First-principles data

formula  symmetry  system  functional  work function [eV]
BFeNb  P-62m, no. 189  (0001) surface, terminated by Fe3B2 over Nb3B  r²SCAN  4.16